Calculated properties

transition-state theory with Eckart tunneling on PBE0-D3(BJ)//ωB97X-D3(BJ) run on formation of NiH(OH)Cl2 from NiCl2 and H2O by gas-phase oxidative addition (remark: the same calculation in ωB97M-V missed its lab check on rates; needs a change of spin, so may be far slower; may be far slower at low pressure; a path in another spin may be far faster) finished: log10 k (k in cm³ molecule⁻¹ s⁻¹, 100 °C, triplet path, high-pressure limit) = -53.2, log10 k (k in cm³ molecule⁻¹ s⁻¹, 200 °C, triplet path, high-pressure limit) = -44.3, log10 k (k in cm³ molecule⁻¹ s⁻¹, 300 °C, triplet path, high-pressure limit) = -38.4, log10 k (k in cm³ molecule⁻¹ s⁻¹, 400 °C, triplet path, high-pressure limit) = -34.3
transition-state theory with Eckart tunneling on PBE0-D3(BJ)//ωB97X-D3(BJ) run on gas-phase ligand-exchange reaction SiCl4 + SiH(CH3)3 → SiHCl3 + SiCl(CH3)3 (remark: not checked against measurements) finished: log10 rate constant (cm3 molecule-1 s-1, 100 °C, high-P limit) = -35.9, log10 rate constant (cm3 molecule-1 s-1, 200 °C, high-P limit) = -31.3, log10 rate constant (cm3 molecule-1 s-1, 300 °C, high-P limit) = -28.3, log10 rate constant (cm3 molecule-1 s-1, 400 °C, high-P limit) = -26.2
transition-state theory with Eckart tunneling on PW6B95-D3(BJ)//ωB97X-D3(BJ) run on the gas-phase silylation Ir(MeCp)(chd) + SiH4 → Ir(SiH3)(chd) + MeCpH, MeCpH: 1-methylcyclopentadiene, chd: 1,3-cyclohexadiene (remark: not checked against measurements; in ωB97M-V at 300 °C it's limited by the products' separation, so only an upper bound; part of the path wasn't followed, so the barrier may be higher) finished: log10 rate constant (cm3 molecule-1 s-1, 100 °C, high-P limit) = -35.4, log10 rate constant (cm3 molecule-1 s-1, 200 °C, high-P limit) = -29.2, log10 rate constant (cm3 molecule-1 s-1, 300 °C, high-P limit) = -25.2, log10 rate constant (cm3 molecule-1 s-1, 400 °C, high-P limit) = -22.7
transition-state theory with Eckart tunneling on CCSD(T)//ωB97X-D3(BJ) run on addition MoO2Br2(g) + BCl3(g) → MoO(BCl2O)Br2Cl(g) (remark: not checked against measurements; may be far slower at low pressure; its basis overbinds saddles with such heavy atoms, so the barrier is probably too low) finished: log10 rate constant (cm3 molecule-1 s-1, 100 °C, high-P limit) = -17.5, log10 rate constant (cm3 molecule-1 s-1, 200 °C, high-P limit) = -17.1, log10 rate constant (cm3 molecule-1 s-1, 300 °C, high-P limit) = -16.8, log10 rate constant (cm3 molecule-1 s-1, 400 °C, high-P limit) = -16.5
transition-state theory with Eckart tunneling on r²SCAN-D4//ωB97X-D3(BJ) run on the gas-phase reaction MoH2Cp2 + SiF(OSiH3)3 → MoHCp2F + SiH(OSiH3)3, second reactant: a molecular model of a fluoride; surface modeled: silica (remark: not checked against measurements) finished: log10 rate constant (cm3 molecule-1 s-1, 100 °C, high-P limit) = -41.1, log10 rate constant (cm3 molecule-1 s-1, 200 °C, high-P limit) = -35.9, log10 rate constant (cm3 molecule-1 s-1, 300 °C, high-P limit) = -32.5, log10 rate constant (cm3 molecule-1 s-1, 400 °C, high-P limit) = -30.1
transition-state theory with Eckart tunneling on r²SCAN-D4//ωB97X-D3(BJ) run on SnCl4 + HCOOH → Sn(HCOO)Cl3 + HCl (gas-phase protonolysis) (remark: the same calculation in ωB97M-V missed its lab check on rates) finished: log10 rate constant (cm3 molecule-1 s-1, 100 °C, high-P limit) = -19.5, log10 rate constant (cm3 molecule-1 s-1, 200 °C, high-P limit) = -18.4, log10 rate constant (cm3 molecule-1 s-1, 300 °C, high-P limit) = -17.6, log10 rate constant (cm3 molecule-1 s-1, 400 °C, high-P limit) = -17.0
transition-state theory with Eckart tunneling on r²SCAN-D4//ωB97X-D3(BJ) run on gas-phase ligand-exchange reaction MoO2I2 + Zn(C2H5)2 → MoO2(C2H5)I + Zn(C2H5)I (remark: not checked against measurements) finished: log10 rate constant (cm3 molecule-1 s-1, 100 °C, high-P limit) = -16.5, log10 rate constant (cm3 molecule-1 s-1, 200 °C, high-P limit) = -16.5, log10 rate constant (cm3 molecule-1 s-1, 300 °C, high-P limit) = -16.5, log10 rate constant (cm3 molecule-1 s-1, 400 °C, high-P limit) = -16.4
transition-state theory with Eckart tunneling on PBE0-D3(BJ)//ωB97X-D3(BJ) run on protolytic ligand substitution of TiBr4(g) with CH3CH(CH3)OH(g) that produces Ti(CH3CH(CH3)O)Br3(g) and releases HBr(g) (remark: the same calculation in ωB97M-V missed its lab check on rates) finished: log10 rate constant (cm3 molecule-1 s-1, 100 °C, high-P limit) = -15.7, log10 rate constant (cm3 molecule-1 s-1, 200 °C, high-P limit) = -15.5, log10 rate constant (cm3 molecule-1 s-1, 300 °C, high-P limit) = -15.4, log10 rate constant (cm3 molecule-1 s-1, 400 °C, high-P limit) = -15.3